Calculated properties

B3PSb2 [P3m1] | r2SCAN | formation energy: 0.20 eV/atom
V2O5 [Cc] | r2SCAN | formation energy: -2.45 eV/atom; vs measured: V2O5 (Pmmn): formation enthalpy = -2.31 eV/atom (298 K)